First-principles data

Within SevenNet-l3i5 (machine-learned potential), CdHg4SeTe4 in R3m (+3% biaxial strain in the (11-20) plane) is found to have a V/N of 37 Å³/atom.